{"formula": "Si(001)-2×1, clean, simulated with four surface dimers per cell", "case": "reaction PH3(g) → PH2* + H* (dissociative adsorption) at the two atoms of one dimer (bare Si and bare Si), 1.18 nm² cell", "xc": "HSE06-D3(BJ)//r2SCAN+rVV10", "remark": "r2SCAN+rVV10 missed its lab check on barriers", "transition-state energy relative to the adsorbed state [eV]": 0.79, "apparent activation energy (TS relative to the separated reactants) [eV]": -0.63, "activation energy for the back reaction [eV]": 1.80}
{"formula": "α-cristobalite SiO2(101) at a single-silanol coverage of 4.9 groups/nm²", "case": "etch step (*O)3Si(SH) + HCl(g) → (*O)3SiCl + H2S(g) (HCl replacing SH), 1.63 nm² cell", "xc": "RPBE//r2SCAN+rVV10", "remark": "r2SCAN+rVV10 missed its lab check on barriers; a higher saddle may lie on the way; a lower path may exist; the saddle covers only a later part of the step", "intrinsic activation barrier (referenced to the adsorbed reactants) [eV]": 1.44, "E(TS) − E(separated reactants) [eV]": 1.28, "overall E_a (max. rise from any state to a later one, incl. desorption) [eV]": 1.44}